First-principles data

Compound; Space group; Case; Functional; Remark; Result
SnHg3Se2Te2; Fmm2, orthorhombic; -; HSE06; -; lowest optical phonon at the zone centre (negative if imaginary) 27.45 cm⁻¹
ScRhPt2; P4/mmm, tetragonal; -; optB88-vdW; -; "elastic constant C13 153.2 GPa; elastic constant C33 300.8 GPa; elastic constant C44 125.0 GPa; Poisson's ratio (Hill average) 0.286; longitudinal speed of sound in a polycrystal 4.865 km/s; transverse speed of sound in a polycrystal 2.662 km/s"
TaRu5Si4; P4/mmm; +1.5% biaxial strain in the (110) plane, other dimensions held; HSE06; doubtful; energy relative to the unstrained cell 10.06 meV/atom
NbMo2; Cmme, orthorhombic; -; PET-OMat-S (machine-learned potential); -; volume 16.6 Å³ per atom
BaZrV2O8; P-3m1; -; HISS+SOC; -; calculated band gap 5.45 eV
VNb2W3; P4/mmm, tetragonal; -; HSE06; without LO-TO splitting; top optical phonon 314 cm⁻¹
Cu2CdSiSe2Te2; Fmm2, orthorhombic; -; HSE06; -; mean electron mass 0.13 electron masses
AuIn5S4Se4; P-42m, tetragonal; -; PET-OMat-S (machine-learned potential); -; "elastic constant C44 13.66 GPa; Poisson's ratio (Hill average) 0.289; longitudinal speed of sound in a polycrystal 2.906 km/s; transverse speed of sound in a polycrystal 1.583 km/s; elastic Debye temperature 172.2 K"
NbMo2C; Cmcm; -; PET-MAD-S 1.6 (machine-learned potential); without LO-TO splitting; top optical phonon 496 cm⁻¹
CsMgZn3Sb3; Pmm2, orthorhombic; with the lattice vectors of CsMgZn3As3; PBEsol; -; lowest optical phonon at the zone centre (negative if imaginary) -44.30 cm⁻¹
TiFe5; F-43m; at 5 GPa; PBEsol; -; "density of states within about 0.2 eV of the Fermi level 1.128 states/eV per atom; spin polarisation near the Fermi level -28.62 %; largest spin moment on one atom 2.782 μB"
NbPd; P4/mmm, tetragonal; -; PBEsol; without LO-TO splitting; top optical phonon 206 cm⁻¹